First-principles data

[r2SCAN+rVV10] Y,H-codoped monoclinic ZrO2 (P21/c) with Y on 6.25% of cation sites and H on 3.12% of anion sites, stress-free, one quasi-random Zr30Y2O62H2 cell: effective coordination number of H = 2.9, mean bond length of H = 2.139 Å